DFT results

Task: estimate the DFT (r2SCAN) result for Zr₂CrMnCo₂ (space group Cmcm, No. 63) (remark: doubtful: it relaxed to a cell whose proportions differ from the given one's by over 8%).
Answer: average volume per atom 15.1 Å³/atom

Task: estimate the hybrid DFT (HSE06) result for PdNi₃ (space group I4/mmm, No. 139).
Answer: average volume per atom 12.4 Å³/atom

Q: What does DFT-LDA give for YZrN₂ (space group P4/mmm, No. 123)?
A: The average volume per atom is 12.5 Å³/atom.

Q: What does DFT (r2SCAN) give for Fe₃Co₃Ni₂ (space group Fmmm, No. 69) (remark: doubtful: it relaxed to a cell whose proportions differ from the given one's by over 8%)?
A: The average volume per atom is 11.3 Å³/atom.

Q: What does DFT (PBEsol) give for LaAg3O4 (space group Pm-3n)?
A: The average volume per atom is 14.0 Å³/atom.

Task: estimate the rev-vdW-DF2 result for molybdenum(IV) selenide (space group P-6m2, No. 187).
Answer: average volume per atom 21.1 Å³/atom

Task: estimate the DFT (PBEsol) result for CuPt-ordered In₀.₅Ga₀.₅As.
Answer: average volume per atom 25.5 Å³/atom

Q: What does MACE-MPA-0 (machine-learned potential) give for GeMg₄O₅ (space group I4/mmm, No. 139) (under an applied pressure of 20 GPa)?
A: The average volume per atom is 9.6 Å³/atom.

Task: estimate the r2SCAN+rVV10 result for Ta₅WCr₄ (space group P4/mmm, No. 123) (under an applied pressure of 3 GPa).
Answer: average volume per atom 14.8 Å³/atom

Task: estimate the PET-OMat-S (machine-learned potential) result for Ti₄InN₂S (space group P-6m2, No. 187) (+1.2% biaxial strain parallel to (11-20)).
Answer: average volume per atom 13.7 Å³/atom

Q: What does PET-OMAD-S (machine-learned potential) give for ScAuIn5 (space group P4/mmm) (-2% uniaxial strain along [001])?
A: The average volume per atom is 22.8 Å³/atom.

Q: What does DFT (PBEsol) give for W₂Rh₂CoAl₅ (space group P-1, No. 2) (C2/m ordering)?
A: The average volume per atom is 13.7 Å³/atom.